First-principles data

1. In2PAs [P1], neutral In-on-As antisite (site 3 of 3), 24-atom cell, from the pure elements: rev-vdW-DF2 (remark: doubtful: it includes the strain energy of another functional's geometry) defect formation energy 1.87 eV
2. Pb2ZrTiO6 [I4mm], neutral O vacancy (next to 1 Zr), 30-atom cell, from the pure elements: GGA-PBE defect formation energy 5.05 eV
3. LaAlSi [I41md], neutral La-on-Al antisite, 30-atom cell, from the pure elements: SevenNet-0 (machine-learned potential) defect formation energy 1.82 eV
4. AlBAs2 [P-4m2], neutral As-on-Al antisite, 32-atom cell, from the pure elements: rev-vdW-DF2 (remark: doubtful: it includes the strain energy of another functional's geometry) defect formation energy 2.38 eV